{"formula": "CsCu2PtCl8", "sg": "R-3", "xc": "r2SCAN+U+rVV10", "magnetic moment per atom [μ_B/atom]": 0.08}
{"formula": "Zr₃FeRu₂", "sg": "P4/mmm, #123", "xc": "r²SCAN", "remark": "metallic, and in good metals electrons carry most of the heat", "bulk-to-shear modulus ratio": 2.16, "speed of sound (longitudinal) [km/s]": 5.64, "shear wave velocity [km/s]": 3.01, "Debye sound velocity vD [km/s]": 3.37, "ΘD [K]": 390, "minimum lattice thermal conductivity [W/mK]": 0.98}
{"formula": "MgRuRhSn", "sg": "F-43m", "case": "119Sn Mössbauer spectrum", "xc": "r²SCAN", "Sn isomer shift relative to CaSnO₃ or SnO₂ [mm/s]": 1.21, "quadrupolar splitting for Sn [mm/s]": 0.00}
{"formula": "Ca3HfZr2N6", "sg": "C2/m", "xc": "r²SCAN", "n(Hf 5d) per atom summed over filled states": 2.0, "normalized first moment of the occupied Hf 5d projected density of states about the VBM [eV]": -2.84, "n(Zr 4d) per atom summed over filled states": 2.1, "normalized first moment of the occupied Zr 4d projected density of states about the VBM [eV]": -2.83, "n(N 2p) per atom summed over filled states": 4.4, "normalized first moment of the occupied N 2p projected density of states about the VBM [eV]": -2.19}
{"formula": "Sb₂S₃", "sg": "C2/m, #12", "xc": "r2SCAN+rVV10", "C44 [GPa]": 19.6, "C55 [GPa]": 2.5, "C66 [GPa]": 8.6, "C15 [GPa]": -5.9, "C25 [GPa]": -2.6, "C35 [GPa]": -3.7}
{"formula": "Pt₂AgZn₆", "sg": "C2/m, #12", "xc": "r²SCAN", "B0 [GPa]": 138}
{"formula": "Rb(H2SO4)(HSO4)", "sg": "P21/c", "xc": "r2SCAN + SOC", "r2SCAN-calculated gap including spin-orbit effects [eV]": 6.58}
{"formula": "Ni₂PdP", "sg": "Cmcm, #63", "xc": "r²SCAN", "modulus of elasticity in shear [GPa]": 67.4, "Young's modulus (Y) [GPa]": 182, "Poisson's coefficient ν": 0.35, "mass density [g cm⁻³]": 8.94, "incompressibility K [GPa]": 201, "universal anisotropy index A^U": 0.52}
{"formula": "La₂Y₂S₃", "sg": "C2/m, #12", "xc": "r2SCAN+rVV10", "unscreened Drude plasma energy [eV]": 2.92, "minimum Drude plasma frequency over polarization directions [eV]": 2.33, "lowest bulk plasmon energy [eV]": 12.61, "−ε′/ε″ (633 nm)": 0.80, "solar energy absorption of an opaque layer [%]": 45, "VLT (10 nm film) [%]": 55}
{"formula": "Ni₂Al₂Se₅", "sg": "P3̄m1, #164", "xc": "r2SCAN+rVV10", "mean Ni Bader volume [Å3]": 11.5, "mean Al Bader volume [Å3]": 6.4, "mean Se Bader volume [Å3]": 30.5}
{"formula": "RbBiO2", "sg": "C2/c", "xc": "r²SCAN", "C46 [GPa]": -4.1}
{"formula": "Sc₈C₃OSe₃", "sg": "R3̄m, #166", "xc": "r²SCAN", "electric field gradient Vzz at C [×10²¹ V/m²]": -0.30, "asymmetry parameter η of the C EFG tensor": 0.71, "electric field gradient Vzz at O [×10²¹ V/m²]": -0.77, "asymmetry parameter η of the O EFG tensor": 0.00, "O NQCC (absolute value) [MHz]": 0.474, "highest pure quadrupole resonance frequency of oxygen [MHz]": 0.142}